DFT results

a-InGaZnO$_4$ (cooling rate 270 K/ps), O atom (neighbours Zn at 1.93 Å (which has 4 O), Zn at 2.09 Å (4 O), In at 2.18 Å (4 O), In at 2.23 Å (6 O); 3.15 Å from the defect) at an O vacancy (charge 0; the missing O was bonded to 2 In and 1 Ga; nearest metals In at 1.7 Å, In at 1.8 Å, Ga at 2.4 Å, Ga at 3.5 Å and In at 3.7 Å), broadened by 1 eV, energy scale aligned to the experimental peak of ZnO by r²SCAN with half a core hole (remark: such values missed their lab check; a learned potential made the glass; includes a lasting rearrangement of the glass) → photon energy at which the O K-edge absorption cross section first reaches 0.25 Mb 530.99 eV, O K-edge absorption centroid position in the 528–548 eV window 538.40 eV, O K-edge XAS peak position (1st of 5 peaks) 533.8 eV, E$_{peak}$ (O K-edge XAS, 2nd of 5 peaks) 535.3 eV, O K-edge absorption peak energy (3rd of 5 peaks) 537.7 eV, location of the 4th of 5 maxima in the O K-edge absorption cross-section 541.7 eV
gaseous Ni(Me-amd)2⁻, doublet, anion of: bis(N,N'-dimethylacetamidinato)nickel by ωB97X-D3(BJ) → Hirshfeld charge q(Ni) 0.06 e, Hirshfeld charge on each N,N'-dimethylacetamidinato ligand -0.53 e, Hirshfeld ρ$_s$(Ni) 0.93, Hirshfeld spin population on each N,N'-dimethylacetamidinato ligand 0.04